Formula & Symmetry & Method & Electrons per atom (filled shells, S 3p) & Band centre from the valence band top (filled shells, S 3p) [eV] \\
\hline
Rb2CeY2S6 & C2/m, no. 12 & r²SCAN+rVV10 & 4.8 & -1.17 \\